Computed values

According to transition-state theory on RPBE//r2SCAN+rVV10, the reaction O-Ni(iPr-amd)* + N2H4 → O-Ni(NHNH2)* + HiPr-amd (co-reactant's ligand exchange; following O-H* + Ni(iPr-amd)2 → O-Ni(iPr-amd)* + HiPr-amd; the grafted Ni is bonded to one O and one OH of the surface; iPr-amd = N,N'-diisopropylacetamidinato) on α-cristobalite SiO2(101) with 4.9 single silanols per nm² (1.63 nm² cell) (remark: r2SCAN+rVV10 missed its lab check on barriers; a higher saddle may lie on the way; a spin crossing wasn't calculated; the products lie above the transition state; the reference surface isn't in its lowest form; the reference surface relaxed to a lower form; the surface rearranged as it relaxed) has a log10 of the rate coefficient in s⁻¹ for crossing the barrier out of the adsorbed state at 300 °C of 9.1 and a log10 of the rate coefficient in s⁻¹ for crossing the barrier out of the adsorbed state at 400 °C of 9.7.
At the transition-state theory on HSE06-D3(BJ)//r2SCAN+rVV10 level, the reaction Ga(C2H5)3(g) → Ga(C2H5)2* + C2H5* (dissociative adsorption) at the two atoms of one dimer (bare Ge and bare Ge) on otherwise H-saturated Ge(001)(2×1) (periodic surface cell, 2.56 nm²) (remark: r2SCAN+rVV10 missed its lab check on barriers) shows a log10 of the rate coefficient in s⁻¹ for crossing the barrier out of the adsorbed state at 300 °C of 7.2, a log10 of the rate coefficient in s⁻¹ for crossing the barrier out of the adsorbed state at 400 °C of 7.9 and a log10 of the rate coefficient in s⁻¹ for crossing the barrier out of the adsorbed state at 500 °C of 8.5.
At the transition-state theory on HSE06-D3(BJ)//r2SCAN+rVV10 level, the reaction N-SiH2(NMe2)* + NH3 → N-SiH2(NH2)* + HNMe2 (co-reactant's ligand exchange; following N-H* + SiH2(NMe2)2 → N-SiH2(NMe2)* + HNMe2; the grafted Si is bonded to one NH of the surface) on β-Si3N4(0001) terminated with 6.0 NH2 and 6.0 NH groups per nm² (slab area 1.50 nm² per cell) (remark: r2SCAN+rVV10 missed its lab check on barriers) shows a common logarithm of the rate coefficient in s⁻¹ for reaction from the adsorbed state at T = 300 °C of -2.3 and a common logarithm of the rate coefficient in s⁻¹ for reaction from the adsorbed state at T = 400 °C of -0.5.
At the transition-state theory on RPBE//r2SCAN+rVV10 level, the reaction O-H* + AlHMe2 → O-AlMe2* + H2 (first ligand exchange) on hydroxylated α-Al2O3(0001) with 15.3 bridging OH per nm² (slab area 1.37 nm² per cell) (remark: r2SCAN+rVV10 missed its lab check on barriers; a higher saddle may lie on the way; other bonds change too) shows a common logarithm of the rate coefficient in s⁻¹ for reaction from the adsorbed state at T = 100 °C of 8.0, a common logarithm of the rate coefficient in s⁻¹ for reaction from the adsorbed state at T = 200 °C of 9.0, a common logarithm of the rate coefficient in s⁻¹ for reaction from the adsorbed state at T = 300 °C of 9.7 and a common logarithm of the rate coefficient in s⁻¹ for reaction from the adsorbed state at T = 400 °C of 10.1.